Crystal  Space group  Case  Method  Remark  Result
CaCuBi  P63/mmc  -  r²SCAN  -  bulk modulus B0 51 GPa
In2AsSe  P4/mmm, no. 123  -  r²SCAN  -  formation energy from the elements -0.41 eV atom⁻¹
WZnAl2  I-4m2  -  r²SCAN  -  net magnetic moment μ 0.00 Bohr magnetons per atom
lithium copper antimonide (Li2CuSb)  F-43m, no. 216  -  an optimally tuned hybrid with spin-orbit coupling  -  computed band gap 0.73 eV
CaRhAs2  Pnma  -  r²SCAN  -  formation energy from the elements -0.89 eV atom⁻¹
Li2BeSiS4  I-4  -  r2SCAN+rVV10 with independent particles and HSE06's gap, at long wavelengths  -  zero-frequency birefringence at the independent-particle level 0.008; zero-frequency IPA refractive index n(0) 2.12
SrFeSbO6  P312, no. 149  -  r²SCAN  -  maximum local magnetic moment 2.36 μB; spontaneous magnetization 0.00 T; FM stabilisation energy against the most favourable competing order -8 meV per magnetic atom
211 MAX phase Ta2AlC (10-10)  -  -  r²SCAN  -  surface energy γ 2.25 J m⁻²
gallium vanadium oxide (Ga4V2O9)  P-3c1, no. 165  -  r2SCAN+U  without scattering by spins  a-axis lattice thermal conductivity κ_lat at 300 K (r2SCAN+U, phonon BTE) 4.78 W/(m·K); r2SCAN+U phonon thermal conductivity in the b direction at 300 K from the Boltzmann transport equation 4.78 W/(m·K); c-axis lattice thermal conductivity at 300 K from the Boltzmann transport equation with r2SCAN+U 7.78 W/(m·K); largest principal value of the r2SCAN+U BTE lattice thermal conductivity tensor at 300 K 7.78 W/(m·K); average κL at 300 K without isotope scattering (r2SCAN+U, phonon BTE) 5.83 W/(m·K)
LiBa3Ti5Ta3O21  Cmc21  (110) surface  r²SCAN  -  surface energy γ 1.19 J m⁻²
MgZrO3  R-3  -  first-order quasi-harmonic phonons in HSE06 (with r2SCAN's k-mesh correction)  -  V(300 K) from first-order QHA with HSE06 11.71 Å3/atom; degree of cancellation of the positive part of the thermal expansion by negative-γ phonon modes at 300 K with the HSE06 hybrid functional 1 %
Zr4CN3  R-3m, no. 166  -  r2SCAN, with independent particles  -  365 nm k value of the film 0.70; refractive index n of the film at 365 nm 2.06